Simulation summary

Formula & Symmetry & Theory & Spin contribution to the total magnetic moment with SOC [μB per formula unit] \\
\hline
InIrY$_{4}$ & F$\bar{4}$3m & r2SCAN & 0.10 \\